Simulation summary

KLiNb2O6 (R3) by SevenNet-0 (machine-learned potential) -> lowest optical phonon at the zone centre (negative if imaginary) 41.99 cm⁻¹
WC-type MoN (P-6m2), -1% biaxial strain in the (10-10) plane by SevenNet-0 (machine-learned potential) -> lowest optical phonon at the zone centre (negative if imaginary) 225.4 cm⁻¹
hafnium tetrafluoride (HfF4) (P2/c) by rev-vdW-DF2 (remark: doubtful) -> lowest optical phonon at the zone centre (negative if imaginary) 85.03 cm⁻¹
ordered In0.5Ga0.5Te (P-3m1) by PET-OMAD-S+D3(BJ) (machine-learned potential) -> lowest optical phonon at the zone centre (negative if imaginary) 22.19 cm⁻¹
ordered PdSi0.25Ge0.75 (Pm) by PET-OMat-S (machine-learned potential) -> lowest optical phonon at the zone centre (negative if imaginary) 83.72 cm⁻¹
titanium monosilicide (TiSi) (Cmmm), (001) biaxial strain, ε = +4.5% by DFT (LDA) -> lowest optical phonon at the zone centre (negative if imaginary) 123.9 cm⁻¹
Fe4CoNi (Amm2) by MEAM (force field) -> lowest optical phonon at the zone centre (negative if imaginary) 67.16 cm⁻¹
SnGeS2Se2 (P2/m) by PBE+D3(BJ) -> lowest optical phonon at the zone centre (negative if imaginary) 69.96 cm⁻¹
In3GaSe4 (I-42m), on the lattice of In3GaTe4 by PET-MAD-S 1.6 (machine-learned potential) -> lowest optical phonon at the zone centre (negative if imaginary) -43.12 cm⁻¹
tungsten mononitride (WN) (P63mc), (0001) biaxial strain, ε = -2.4% by DFT-PBEsol -> lowest optical phonon at the zone centre (negative if imaginary) 74.99 cm⁻¹
tungsten triselenide (WSe3) (P4/ncc) by DFT-PBE (remark: doubtful: it relaxed to a cell whose proportions differ from the given one's by over 8%) -> lowest optical phonon at the zone centre (negative if imaginary) -31.10 cm⁻¹
palladium silicide (Pd2Si) (I4/mmm) by MACE-MPA-0 (machine-learned potential) (remark: doubtful) -> lowest optical phonon at the zone centre (negative if imaginary) 174.4 cm⁻¹